Simulation summary

* L12 TaCo₃ (Pm-3m), (111)-oriented surface, 8.3 Å film: DFT (PBE) work function 4.63 eV